DFT results

Task: estimate the DFT-r2SCAN result for Hf2CuAg3 (P4mm).
Answer: single-crystal elastic constant C11 149 GPa, single-crystal elastic constant C12 143 GPa, single-crystal elastic constant C13 109 GPa, single-crystal elastic constant C33 187 GPa, single-crystal elastic constant C44 60.9 GPa and single-crystal elastic constant C66 105 GPa